Relaxed structures from a DFT study of an O vacancy near the interface of Al2O3 on In-terminated InP(001)

They can include metastable forms and reference structures, such as a clean host or a free molecule. Learned potentials proposed many of the starting structures, and made any amorphous part.

A periodic cell (Al58H2In56O97P48, charge +1, net moment 1 μB), relaxed in r2SCAN:
261
Lattice="11.8136 0 0 0 11.8136 0 0.3338 0.4991 31.6408" pbc="T T T"
In 6.481 5.727 0.018
In 0.514 0.15 0.091
O 7.903 10.856 0.116
In 9.001 3.067 0.17
In 2.777 3.307 0.213
In 11.512 6.314 0.179
In 6.073 0.046 0.428
In 8.927 9.238 0.932
In 2.943 9.098 1.014
P 4.541 4.741 1.533
P 7.429 1.774 1.702
P 10.312 4.65 1.703
P 1.571 1.718 1.823
P 1.377 7.403 1.842
P 7.331 7.482 1.781
P 10.665 10.774 1.867
P 4.574 10.635 2.043
In 5.909 3.264 3.138
In 8.98 0.299 3.2
In 11.841 3.19 3.184
In 3.083 6.051 3.204
In 8.865 6.082 3.258
In 0.062 9.093 3.314
In 2.995 0.321 3.385
In 5.987 8.977 3.373
P 4.569 1.756 4.742
P 10.395 1.755 4.739
P 1.575 4.596 4.681
P 7.405 4.614 4.731
P 10.388 7.555 4.715
P 7.532 10.545 4.676
P 4.441 7.552 4.774
P 1.581 10.533 4.78
In 6.028 0.19 6.16
In 11.866 0.217 6.17
In 3.026 3.152 6.21
In 8.906 3.174 6.216
In 0.1 6.088 6.156
In 5.965 6.093 6.215
In 8.948 9.057 6.194
In 3.024 9.063 6.259
P 1.555 1.65 7.668
P 7.478 1.65 7.684
P 4.504 4.612 7.688
P 10.43 4.627 7.663
P 1.544 7.556 7.683
P 7.458 7.582 7.665
P 4.548 10.536 7.67
P 10.426 10.53 7.661
In 3.041 0.172 9.133
In 8.963 0.176 9.147
In 5.99 3.127 9.134
In 11.883 3.118 9.135
In 3.028 6.079 9.142
In 8.951 6.106 9.122
In 11.877 9.04 9.133
In 5.981 9.033 9.157
P 4.512 1.656 10.605
P 1.55 4.598 10.603
P 7.486 4.609 10.593
P 4.529 7.509 10.631
P 10.422 7.559 10.626
P 1.565 10.487 10.607
P 7.484 10.503 10.609
P 10.442 1.63 10.65
In 6.024 0.194 12.045
In 3.04 3.14 12.062
In 8.956 3.146 12.072
In 6.018 6.035 12.115
In 11.891 6.055 12.077
In 2.991 8.95 12.056
In 8.916 9.005 12.088
In 11.934 11.952 12.115
P 4.535 10.441 13.406
P 7.426 1.735 13.545
P 1.597 1.673 13.56
P 4.542 4.537 13.599
P 10.435 4.596 13.583
P 1.58 7.446 13.61
P 7.504 7.491 13.608
P 10.414 10.456 13.556
In 8.95 0.248 14.898
In 5.956 9.019 14.934
In 3.193 11.989 14.862
In 0.161 3.186 15.05
In 11.758 8.813 15.006
In 3.074 5.95 15.104
In 8.95 5.984 15.122
In 5.903 3.049 15.182
P 1.546 10.495 16.104
P 7.434 10.584 16.272
P 10.363 1.769 16.438
P 4.581 7.527 16.514
P 4.737 1.233 16.594
P 7.414 4.56 16.642
P 1.755 4.367 16.66
P 10.446 7.346 16.709
In 11.699 11.74 17.449
In 2.889 8.992 17.585
In 8.921 9.175 17.663
In 6.388 6.46 17.987
In 3.002 2.244 18.084
In 8.895 3.058 18.115
In 0.527 6.032 18.112
O 1.304 7.909 18.438
O 10.247 10.699 18.421
In 6.561 11.813 18.352
O 7.282 8.179 18.675
O 7.902 1.474 19.108
O 4.434 3.27 19.186
H 9.802 4.06 19.194
O 2.432 10.107 19.296
O 8.007 10.534 19.57
O 3.332 5.992 19.686
O 3.705 0.833 19.792
O 5.329 10.324 19.766
O 0.538 4.777 19.896
Al 1.1 8.893 19.901
Al 4.543 4.8 19.964
O 6.021 5.809 19.973
Al 6.812 9.309 19.989
Al 9.812 10.68 20.181
Al 1.042 3.143 20.315
Al 3.671 10.938 20.25
O 11.567 9.896 20.477
O 11.724 7.34 20.716
Al 4.324 2.228 20.788
Al 8.005 1.443 20.902
O 11.406 2.447 20.982
O 6.221 2.108 21.09
O 9.745 0.425 21.198
O 2.506 3.023 21.249
Al 3.042 6.824 21.154
O 2.263 8.354 21.164
Al 0.33 5.779 21.346
O 6.942 8.246 21.436
O 9.355 9.519 21.473
O 8.519 3.077 21.619
O 4.716 3.998 21.588
Al 6.099 6.672 21.56
Al 10.908 8.601 21.704
O 3.044 10.69 21.984
Al 10.22 3.377 22.072
Al 6.62 3.659 22.085
O 1.997 5.706 22.115
O 7.419 12.005 22.118
Al 11.27 0.973 22.174
O 4.461 6.88 22.186
O 10.851 5.019 22.326
O 4.271 1.136 22.356
O 6.877 5.414 22.541
Al 2.988 4.161 22.608
O 1.196 0.946 22.655
O 9.813 7.505 22.719
Al 8.328 8.566 22.657
Al 2.119 9.284 22.675
Al 5.973 1.049 22.77
O 0.319 9.077 22.933
Al 2.831 12.127 23.045
Al 8.909 11.496 23.087
O 10.862 2.333 23.387
O 10.77 11.484 23.364
O 6.484 2.663 23.532
Al 10.194 6.103 23.682
O 1.553 3.781 23.791
O 2.886 8.181 23.849
O 4.081 4.782 23.878
O 8.484 9.955 23.851
Al 3.755 6.605 24.011
O 7.529 7.685 24.029
Al 1.161 2.082 24.079
O 8.773 1.126 24.175
Al 7.215 5.984 24.229
Al 11.796 10.312 24.156
O 1.82 10.456 24.336
O 8.902 5.179 24.419
O 6.137 0.409 24.543
O 2.801 1.317 24.56
O 11.679 6.388 24.612
Al 7.259 1.757 24.805
Al 1.129 5.144 24.915
O 5.243 6.811 24.924
Al 10.225 1.661 25.133
Al 8.14 8.934 25.303
Al 2.411 9.051 25.317
O 12.025 1.456 25.412
Al 4.986 4.661 25.407
O 6.745 4.768 25.417
O 2.571 5.982 25.419
O 10.945 9.597 25.503
O 6.33 9.559 25.577
O 9.413 7.576 25.74
Al 8.47 4.142 25.905
Al 11.35 7.801 25.899
O 10.174 3.34 25.974
Al 6.056 11.241 26.038
Al 3.7 1.45 26.099
O 4.595 3.026 26.124
Al 5.386 8.165 26.088
O 7.781 2.513 26.248
O 1.231 8.355 26.401
O 3.727 8.775 26.428
O 9.699 0.486 26.503
O 1.008 4.291 26.479
O 4.543 11.826 26.709
O 8.551 9.72 26.906
Al 0.728 1.004 27.019
Al 10.215 10.542 26.951
O 4.475 5.359 27.055
Al 2.6 5.101 27.183
O 11.083 6.565 27.212
Al 9.316 6.659 27.248
O 2.371 1.473 27.308
Al 11.367 3.618 27.268
O 6.551 7.464 27.27
O 12.049 11.202 27.26
O 8.642 5.057 27.442
O 6.912 12.091 27.384
Al 8.39 1.298 27.601
Al 2.587 8.099 27.793
Al 4.812 3.662 27.898
O 11.506 2.017 28.052
O 1.906 6.441 28.132
Al 5.545 6.342 28.308
Al 7.633 8.863 28.272
O 3.07 3.804 28.39
O 10.788 9.462 28.453
Al 5.379 12.153 28.529
O 4.879 2.066 28.579
Al 12.067 6.155 28.583
O 4.14 7.548 28.591
O 6.061 9.708 28.618
O 6.159 4.637 28.657
O 8.837 7.487 28.668
O 8.567 2.687 28.759
O 11.643 4.454 28.842
Al 0.402 10.388 28.796
Al 7.888 4.268 28.923
O 1.99 9.539 28.878
Al 3.064 1.936 28.954
O 9.207 12.123 29.029
O 3.68 11.957 29.329
Al 10.644 1.242 29.434
Al 5.169 8.578 29.594
Al 9.997 8.415 29.7
O 11.47 7.147 29.822
O 8.45 9.549 29.774
O 6.139 7.124 29.944
O 11.784 11.735 29.913
Al 3.02 10.522 29.989
Al 8.043 11.219 30.007
O 6.45 12.045 30.01
O 1.728 2.167 30.143
Al 0.56 3.509 30.191
O 8.14 4.85 30.621
O 10.905 2.499 30.737
O 4.177 9.403 30.733
H 4.281 2.964 30.853
O 1.292 4.754 31.197
O 2.114 10.854 31.446
O 10.357 8.447 31.451

A periodic cell (Al58H2In56O97P48, charge -1, net moment 1 μB), relaxed in r2SCAN:
261
Lattice="11.8136 0 0 0 11.8136 0 0.3338 0.4991 31.6408" pbc="T T T"
In 6.498 5.69 0.028
In 0.504 0.145 0.083
O 7.88 10.847 0.094
In 9.018 3.046 0.169
In 2.775 3.293 0.213
In 11.528 6.293 0.182
In 6.065 0.061 0.396
In 8.921 9.231 0.889
In 2.942 9.117 1.029
P 4.519 4.758 1.527
P 7.407 1.789 1.688
P 10.294 4.659 1.702
P 1.539 1.733 1.82
P 1.363 7.427 1.841
P 7.314 7.498 1.764
P 10.633 10.79 1.846
P 4.562 10.679 2.036
In 5.888 3.288 3.135
In 8.956 0.319 3.192
In 11.823 3.215 3.193
In 3.067 6.082 3.206
In 8.847 6.113 3.254
In 0.035 9.126 3.305
In 2.971 0.354 3.385
In 5.975 9.013 3.361
P 4.527 1.81 4.736
P 10.348 1.799 4.729
P 1.538 4.649 4.676
P 7.366 4.664 4.719
P 10.351 7.607 4.705
P 7.492 10.597 4.672
P 4.407 7.61 4.758
P 1.538 10.582 4.771
In 5.985 0.254 6.164
In 11.824 0.275 6.172
In 2.987 3.216 6.216
In 8.864 3.23 6.216
In 11.875 6.149 6.16
In 5.928 6.154 6.212
In 8.913 9.116 6.194
In 2.985 9.121 6.258
P 10.37 4.706 7.65
P 7.402 7.662 7.649
P 1.492 1.735 7.654
P 7.415 1.733 7.679
P 4.448 4.696 7.679
P 1.487 7.637 7.676
P 4.483 10.622 7.659
P 10.368 10.609 7.654
In 2.97 0.266 9.139
In 5.932 3.223 9.149
In 11.82 3.205 9.142
In 8.895 6.195 9.126
In 5.932 9.132 9.149
In 11.823 9.131 9.145
In 8.898 0.26 9.155
In 2.975 6.17 9.152
P 10.351 1.741 10.636
P 4.44 1.755 10.593
P 1.472 4.707 10.588
P 7.409 4.731 10.589
P 4.457 7.642 10.606
P 10.343 7.669 10.615
P 1.471 10.618 10.605
P 7.414 10.6 10.607
In 11.808 0.249 12.146
In 5.949 0.299 12.06
In 2.954 3.24 12.057
In 8.866 3.257 12.088
In 5.96 6.202 12.115
In 11.821 6.18 12.085
In 2.928 9.1 12.051
In 8.855 9.12 12.119
P 4.468 10.563 13.424
P 1.483 1.794 13.528
P 7.348 1.832 13.538
P 4.439 4.717 13.518
P 10.335 4.735 13.558
P 7.425 7.646 13.644
P 1.465 7.654 13.558
P 10.282 10.595 13.606
In 3.018 0.239 14.854
In 8.828 0.378 15.03
In 11.829 3.29 15.042
In 2.978 6.177 15.008
In 5.912 9.208 15.027
In 5.815 3.239 15.076
In 11.706 9.02 15.079
In 8.898 6.133 15.158
P 1.418 10.681 16.22
P 4.422 1.613 16.454
P 10.375 1.782 16.46
P 1.633 4.635 16.491
P 4.518 7.627 16.488
P 7.204 10.855 16.47
P 7.367 4.608 16.594
P 10.348 7.547 16.729
In 2.826 9.115 17.544
In 8.844 9.441 17.724
In 6.311 6.476 17.941
In 2.692 2.679 17.976
In 8.876 3.058 18.05
In 11.91 12.088 17.975
In 0.399 6.121 18.107
In 6.004 0.606 18.291
O 1.332 7.924 18.455
O 10.32 10.825 18.47
O 7.311 8.103 18.595
O 7.818 1.479 19.064
O 4.498 3.16 19.15
H 9.66 4.104 19.193
O 2.463 10.123 19.363
O 3.429 5.905 19.661
O 8.167 10.283 19.664
O 4.396 0.519 19.776
O 0.566 4.748 19.85
Al 4.632 4.703 19.938
Al 1.159 8.885 19.92
O 6.095 5.732 19.951
Al 6.877 9.144 19.979
O 5.251 9.72 19.999
Al 1.121 3.058 20.161
Al 9.876 10.632 20.206
Al 3.853 10.688 20.325
O 11.574 9.808 20.499
Al 4.417 2.135 20.73
O 11.755 7.288 20.763
Al 8.054 1.383 20.859
O 11.487 2.426 20.969
O 6.294 2.077 21.097
Al 3.13 6.776 21.104
O 9.794 0.416 21.182
O 2.567 2.92 21.208
O 2.316 8.299 21.177
Al 0.402 5.71 21.313
O 7.14 8.094 21.441
Al 6.18 6.599 21.53
O 8.585 3.021 21.611
O 4.777 3.934 21.567
O 9.469 9.668 21.746
Al 10.959 8.568 21.756
Al 10.296 3.323 22.025
O 3.112 10.634 22.041
Al 11.328 0.934 22.135
Al 6.698 3.599 22.077
O 2.081 5.648 22.078
O 7.464 11.936 22.079
O 4.537 6.837 22.17
O 4.314 1.117 22.34
O 10.913 4.967 22.315
O 6.937 5.347 22.544
O 1.247 0.886 22.637
Al 3.051 4.077 22.551
Al 6.029 0.995 22.728
O 9.846 7.464 22.739
Al 8.373 8.533 22.727
Al 2.179 9.225 22.693
O 0.387 9.023 22.967
Al 8.992 11.339 22.989
Al 2.887 12.112 23.027
O 10.937 2.292 23.375
O 10.851 11.454 23.368
O 6.55 2.602 23.523
Al 10.253 6.031 23.644
O 1.593 3.735 23.765
O 4.116 4.725 23.851
O 2.933 8.119 23.867
O 8.464 9.92 23.948
Al 1.163 2.044 24.037
Al 3.795 6.54 23.95
O 8.839 1.02 24.121
O 7.544 7.629 24.084
Al 7.291 5.915 24.215
Al 11.852 10.274 24.172
O 8.962 5.132 24.423
O 1.858 10.393 24.393
O 2.827 1.289 24.546
O 6.171 12.162 24.518
O 11.709 6.335 24.618
Al 7.343 1.661 24.749
Al 1.167 5.084 24.891
O 5.233 6.734 24.948
Al 10.265 1.576 25.082
Al 2.432 8.975 25.333
O 12.061 1.405 25.4
Al 5.01 4.675 25.399
O 6.782 4.731 25.419
O 2.606 5.911 25.418
Al 8.135 8.884 25.352
O 10.975 9.55 25.509
O 6.319 9.508 25.619
O 9.428 7.548 25.782
Al 8.5 4.076 25.891
Al 11.362 7.747 25.899
O 10.195 3.267 25.959
Al 6.067 11.207 26.015
Al 3.716 1.443 26.075
O 4.594 3.029 26.126
Al 5.388 8.097 26.09
O 7.81 2.438 26.208
O 1.247 8.29 26.422
O 9.725 0.429 26.494
O 1.025 4.243 26.467
O 3.739 8.712 26.462
O 4.566 11.821 26.698
O 8.56 9.674 26.948
Al 10.23 10.489 26.941
Al 0.751 0.959 27.005
O 4.493 5.342 27.081
Al 11.386 3.564 27.243
Al 2.614 5.063 27.165
O 11.098 6.51 27.218
O 2.389 1.446 27.296
Al 9.334 6.606 27.263
O 6.549 7.426 27.299
O 12.072 11.16 27.268
O 8.664 4.999 27.436
O 6.926 12.04 27.379
Al 8.409 1.247 27.57
Al 2.596 8.051 27.816
Al 4.821 3.642 27.89
O 11.527 1.97 28.047
O 1.922 6.388 28.144
Al 5.546 6.309 28.335
Al 7.645 8.808 28.3
O 3.077 3.774 28.394
O 10.808 9.416 28.458
Al 5.385 12.141 28.501
O 4.889 2.05 28.581
Al 12.082 6.103 28.583
O 4.139 7.513 28.645
O 8.573 2.637 28.74
O 6.173 4.602 28.672
O 8.851 7.432 28.69
O 6.096 9.667 28.681
O 11.65 4.403 28.827
Al 0.412 10.354 28.802
Al 3.072 1.912 28.936
Al 7.901 4.222 28.913
O 1.998 9.502 28.9
O 9.208 12.077 29.019
O 3.689 11.928 29.311
Al 10.641 1.203 29.416
Al 5.177 8.545 29.63
Al 10.019 8.374 29.703
O 11.475 7.092 29.824
O 8.478 9.506 29.803
O 11.781 11.701 29.916
O 6.15 7.089 29.968
Al 3.031 10.503 29.99
Al 8.025 11.179 29.982
O 6.446 12.035 29.989
O 1.743 2.136 30.14
Al 0.568 3.472 30.175
O 8.154 4.813 30.613
O 10.911 2.464 30.728
O 4.183 9.39 30.757
H 4.298 2.937 30.887
O 1.288 4.726 31.183
O 2.125 10.863 31.443
O 10.392 8.432 31.453

A periodic cell (Al58H2In56O97P48), relaxed in r2SCAN:
261
Lattice="11.8136 0 0 0 11.8136 0 0.3338 0.4991 31.6408" pbc="T T T"
In 0.521 0.131 0.073
In 8.993 3.054 0.141
O 7.907 10.846 0.105
In 2.768 3.317 0.222
In 11.505 6.303 0.162
In 6.079 0.038 0.423
In 8.942 9.234 0.919
In 2.951 9.083 1.003
P 4.527 4.767 1.54
P 7.419 1.783 1.696
P 10.293 4.652 1.69
P 1.554 1.723 1.818
P 1.361 7.411 1.841
P 7.322 7.495 1.761
P 10.659 10.791 1.862
P 4.56 10.646 2.035
In 5.905 3.289 3.138
In 8.977 0.321 3.204
In 11.833 3.209 3.185
In 3.074 6.08 3.219
In 8.856 6.103 3.25
In 0.061 9.12 3.317
In 2.986 0.343 3.385
In 5.989 9 3.369
P 4.551 1.795 4.74
P 10.379 1.791 4.749
P 1.555 4.632 4.687
P 7.388 4.655 4.736
P 10.369 7.595 4.711
P 7.514 10.584 4.682
P 4.431 7.596 4.781
P 1.563 10.575 4.793
In 6.014 0.244 6.171
In 11.856 0.268 6.2
In 3.015 3.201 6.223
In 8.893 3.224 6.231
In 0.086 6.142 6.165
In 5.957 6.143 6.234
In 8.94 9.104 6.205
In 3.017 9.116 6.276
P 1.538 1.723 7.692
P 7.447 1.718 7.698
P 4.481 4.674 7.705
P 10.408 4.697 7.672
P 1.521 7.622 7.693
P 7.443 7.645 7.683
P 4.525 10.609 7.686
P 10.399 10.589 7.683
In 8.933 0.25 9.173
In 3.025 0.251 9.17
In 5.969 3.202 9.171
In 11.868 3.21 9.162
In 3.009 6.155 9.165
In 8.944 6.181 9.156
In 5.975 9.121 9.175
In 11.863 9.111 9.166
P 10.405 1.73 10.65
P 1.515 4.708 10.639
P 7.466 4.695 10.62
P 4.503 7.612 10.633
P 1.522 10.593 10.636
P 7.455 10.592 10.649
P 4.491 1.739 10.651
P 10.409 7.636 10.665
In 6.009 0.291 12.122
In 2.994 3.231 12.093
In 8.937 3.235 12.114
In 6.01 6.164 12.125
In 2.973 9.06 12.07
In 8.923 9.114 12.13
In 11.875 0.257 12.15
In 11.88 6.164 12.171
P 4.474 10.556 13.457
P 1.505 1.812 13.593
P 7.474 1.79 13.609
P 4.515 4.666 13.566
P 10.401 4.679 13.642
P 7.498 7.608 13.627
P 10.369 10.597 13.614
P 1.529 7.657 13.66
In 3.024 0.238 14.887
In 3.051 6.121 15.039
In 6.003 9.193 14.953
In 8.96 0.327 15.105
In 5.926 3.194 15.11
In 11.742 9.059 15.145
In 11.805 3.201 15.184
In 8.997 6.163 15.183
P 4.603 7.631 16.447
P 1.37 10.829 16.386
P 4.622 1.444 16.458
P 7.311 10.764 16.461
P 1.695 4.577 16.57
P 7.456 4.599 16.619
P 10.457 1.661 16.733
P 10.554 7.462 16.755
In 2.971 9.228 17.398
In 8.859 9.107 17.52
In 2.884 2.626 17.795
In 6.336 6.446 17.92
In 8.838 3.005 18.17
In 0.566 0.664 18.31
O 1.526 7.999 18.323
In 6.056 0.316 18.42
In 1.111 6.024 18.541
O 7.311 8.105 18.585
O 7.755 1.396 19.138
O 4.333 3.296 19.144
O 2.647 10.197 19.302
O 8.613 10.24 19.346
H 9.509 4.044 19.375
O 4.285 0.681 19.749
O 3.151 5.948 19.679
Al 1.296 9.02 19.726
O 5.618 10.247 19.796
O 5.896 5.867 19.915
Al 7.131 9.291 19.895
O 0.651 4.522 19.954
Al 4.465 4.813 19.963
O 11.399 9.331 19.976
O 11.572 11.78 20.132
Al 1.059 2.869 20.304
Al 10.097 10.646 20.299
Al 3.962 10.84 20.319
Al 4.364 2.221 20.74
O 11.83 6.959 20.687
Al 7.924 1.399 20.94
O 11.346 2.431 21.018
O 6.213 2.192 21.112
O 2.273 8.364 21.079
O 2.543 2.856 21.216
Al 2.983 6.803 21.195
O 9.497 0.428 21.327
Al 0.378 5.469 21.426
O 7.114 8.216 21.361
Al 6.129 6.706 21.503
Al 10.961 8.324 21.488
O 4.652 4.013 21.556
O 9.55 9.536 21.595
O 8.485 3.033 21.716
Al 11.332 0.761 21.823
O 3.176 10.645 21.997
Al 6.679 3.655 22.124
O 4.47 6.865 22.119
O 7.254 11.947 22.123
Al 10.199 3.23 22.159
O 2.055 5.601 22.165
O 4.238 1.179 22.346
O 10.854 4.86 22.408
O 6.856 5.426 22.514
O 1.205 0.88 22.56
Al 3.024 4.033 22.597
O 9.835 7.368 22.608
Al 2.136 9.26 22.622
Al 8.439 8.551 22.651
O 0.319 9.066 22.669
Al 5.909 1.052 22.816
Al 8.905 11.498 23
Al 2.828 12.121 23
O 10.798 11.451 23.233
O 10.931 2.272 23.456
O 6.441 2.662 23.573
Al 10.178 6.013 23.65
O 1.566 3.683 23.76
O 2.841 8.074 23.772
O 8.494 9.963 23.841
O 4.107 4.703 23.878
Al 0.99 2.002 23.974
Al 3.766 6.523 23.986
O 7.578 7.683 23.997
Al 11.738 10.208 23.985
O 8.758 1.098 24.149
Al 7.141 6.007 24.23
O 1.759 10.317 24.242
O 8.859 5.169 24.425
O 6.088 0.413 24.58
O 2.747 1.202 24.551
O 11.666 6.331 24.586
Al 7.26 1.722 24.806
O 5.283 6.838 24.826
Al 1.127 5.072 24.862
Al 10.227 1.611 25.103
Al 2.363 8.945 25.246
Al 8.135 8.934 25.27
O 12.015 1.395 25.423
Al 4.992 4.478 25.384
O 6.72 4.74 25.404
O 2.561 5.929 25.375
O 10.954 9.54 25.409
O 6.325 9.547 25.564
O 9.407 7.561 25.738
Al 8.453 4.117 25.889
Al 11.325 7.741 25.868
O 10.153 3.301 25.973
Al 5.376 8.147 26.035
Al 3.652 1.347 26.071
O 4.582 2.905 26.134
Al 6.045 11.217 26.051
O 7.763 2.486 26.249
O 1.001 4.247 26.443
O 1.206 8.289 26.376
O 3.696 8.714 26.355
O 9.682 0.445 26.486
O 4.528 11.765 26.743
O 8.55 9.7 26.881
Al 10.228 10.498 26.882
Al 0.718 0.946 27.006
O 4.465 5.283 26.988
Al 2.584 5.053 27.139
Al 11.37 3.565 27.239
O 11.061 6.511 27.193
Al 9.295 6.627 27.23
O 6.529 7.431 27.227
O 12.031 11.144 27.237
O 2.358 1.405 27.315
O 8.607 5.033 27.43
O 6.902 12.066 27.398
Al 8.385 1.273 27.594
Al 2.566 8.054 27.745
Al 4.787 3.606 27.896
O 11.505 1.97 28.045
O 1.894 6.393 28.101
Al 5.527 6.3 28.25
Al 7.624 8.845 28.242
O 3.046 3.761 28.365
O 10.777 9.408 28.415
O 4.125 7.508 28.535
Al 5.36 12.118 28.533
O 4.864 2.033 28.623
O 6.129 4.602 28.636
Al 12.054 6.111 28.558
O 8.813 7.461 28.649
O 6.045 9.669 28.595
O 8.536 2.663 28.76
O 11.646 4.407 28.816
Al 0.382 10.339 28.773
Al 3.046 1.887 28.945
Al 7.861 4.244 28.905
O 1.974 9.492 28.852
O 9.199 12.111 29.032
O 3.662 11.913 29.337
Al 10.648 1.202 29.426
Al 5.146 8.532 29.555
Al 9.98 8.387 29.673
O 11.441 7.094 29.803
O 8.439 9.528 29.752
O 6.111 7.08 29.908
O 11.783 11.689 29.898
Al 2.997 10.471 29.971
Al 8.037 11.197 29.996
O 6.432 11.998 30.015
O 1.724 2.133 30.145
Al 0.559 3.48 30.175
O 8.117 4.835 30.604
O 10.903 2.47 30.726
O 4.153 9.344 30.708
H 4.279 3.004 30.857
O 1.278 4.735 31.182
O 10.368 8.453 31.421
O 2.101 10.816 31.434
In 6.797 6.221 31.636
